{"compound": "MgSnO3", "space_group": "Cmcm", "method": "PBEsol", "formation energy from the elements [eV atom⁻¹]": -2.1}
{"compound": "WFe3", "space_group": "P4/mmm", "method": "LDA", "remark": "doubtful: it includes the strain energy of another functional's geometry", "formation energy from the elements [eV atom⁻¹]": 0.1}
{"compound": "Y2AsSb", "space_group": "P-3m1", "method": "SOGGA", "remark": "doubtful: it includes the strain energy of another functional's geometry", "formation energy from the elements [eV atom⁻¹]": -1.3}
{"compound": "Al2B5N4Sb3", "space_group": "R3m", "method": "PET-MAD-S 1.6 (machine-learned potential)", "remark": "doubtful: it includes the strain energy of another functional's geometry", "formation energy from the elements [eV atom⁻¹]": 0.2}
{"compound": "Hg3Cd5S7Se", "space_group": "P3m1", "method": "MS2", "remark": "doubtful: it includes the strain energy of another functional's geometry", "formation energy from the elements [eV atom⁻¹]": -0.5}
{"compound": "ScNi2InN", "space_group": "P4/mmm", "method": "RPA@r2SCAN", "formation energy from the elements [eV atom⁻¹]": -0.4}
{"compound": "Hg3ZnS2Se2", "space_group": "P3m1", "method": "PBEsol", "formation energy from the elements [eV atom⁻¹]": -0.3}
{"compound": "Ca2TaPbO6", "space_group": "R3", "method": "MACE-MPA-0 (machine-learned potential)", "formation energy from the elements [eV atom⁻¹]": -2.7}
{"compound": "Ba2ZnCd", "space_group": "Imm2", "method": "LDA", "remark": "doubtful: it relaxed to a cell whose proportions differ from the given one's by over 8%", "formation energy from the elements [eV atom⁻¹]": -0.2}
{"compound": "MgCu2In2S5", "space_group": "P1", "method": "PBEsol", "formation energy from the elements [eV atom⁻¹]": -0.7}
{"compound": "TaTi4S6Se4", "space_group": "P3m1", "method": "HSE06", "remark": "doubtful: it includes the strain energy of another functional's geometry", "formation energy from the elements [eV atom⁻¹]": -1.3}
{"compound": "CrNbCN", "space_group": "C2/m", "method": "PBEsol", "formation energy from the elements [eV atom⁻¹]": -0.6}